DFT results

We ran DFT (r2SCAN) on Al1 In1 N4 Ti1 Zn1 in Pc and found that its bulk modulus is 172 GPa.

When Br1 La1 Te1 in Pnma is calculated with r2SCAN+rVV10, the bulk modulus is 34 GPa.

When In6 Mg1 N7 Ni21 in R$\bar{3}$ is calculated with DFT (r2SCAN), the bulk modulus is 201 GPa.

We ran r2SCAN+rVV10 on Ag1 Gd1 Hg22 Mg8 Te32 in Cm and found that its bulk modulus is 37 GPa.

We ran DFT (r2SCAN) on Dy5Lu3Ru2Sn2 in F-43m and found that its bulk modulus is 69 GPa.

When TiTaAuB in Cmcm is calculated with DFT (r2SCAN), the bulk modulus is 213 GPa.

When Ca3 Ce1 Na1 O13 V3 in P1 is calculated with r2SCAN+U, the bulk modulus is 76 GPa.

When 14H-silicon carbide is calculated with DFT (r2SCAN), the bulk modulus is 228 GPa. As measured, SiC (β (3C), F-43m) has a bulk modulus of 225 GPa (298 K, from elastic constants).